{"compound": "chalcopyrite cadmium tin arsenide", "method": "LDA", "volume [Å³ per atom]": 27.4}